DFT results

clean wz-ZnO(10-10) surface, surface Zn atom (bonded to 3 O, and to C of the adsorbate; 0.3 Å above the adsorbate-free surface's top heavy atom; one of 2 alike) beside the adsorbed product of the step AlMe2* → AlMe* + Me* (earlier: AlMe3 monomer dissociates at its bond to Me), coverage 0.75 per nm² by PBEsol ΔSCF on r2SCAN+rVV10 geometries (remark: its lab check passed, but had no case like this; its calibration, in a metal, may not carry over; the product may have lower forms) → BE(Zn 2p3/2) relative to E_vac of the surface prior to adsorption (single-line experimental calibration) 1026.09 eV